DFT results

Calculations on orthorhombic ScCoC2 (space group Amm2) with r²SCAN yield a shear modulus of 103 GPa and a modulus of elasticity in tension of 263 GPa.